Computed values

According to r2SCAN, YPt₅Sb (#123) has a bandgap calculated with spin–orbit coupling (SOC) of 0.00 eV. According to r2SCAN, MgZrZn₆ (#38) has a R(450 nm) of 59 %, a R(550 nm) of 60 %, a R(633 nm) of 60 % and a R(650 nm) of 60 %. According to r2SCAN, Ca2MgPd2 (Immm) has a D(E_F) of 0.41 per eV per atom. At the r2SCAN level, Mg₂Pd₈Bi (#12) shows a mean ε2 over 800–2500 nm (interband only, no Drude term) of 45. According to r2SCAN+rVV10, BaAg₂RuCl₈ (#2) has an electron effective mass at 8° from [011̄] of 2.7 m₀, an electron effective mass at 17° from [11̄0] of 3.4 m₀ and an electron effective mass at 15° from [110] of 49 m₀. At the r2SCAN level, Ca₃PaN₄ (#13) shows a Pa magnetic moment of 0.10 Bohr magnetons. According to r2SCAN, Eu₃Y(PO₄)₄ (#8) has an EFG tensor eigenvalue V_zz for Y of -4.39 ×10²¹ V/m² and an asymmetry parameter of the electric field gradient at Y of 0.51. At the r2SCAN level, PtGa₈O₈ (#225) shows a G of 73.8 GPa, a Young's modulus (Y) of 194 GPa, a Poisson coefficient of 0.31, a calculated density of 7.03 g/cc, a bulk modulus −V(∂P/∂V) of 171 GPa and a Ranganathan–Ostoja-Starzewski anisotropy index of 1.4.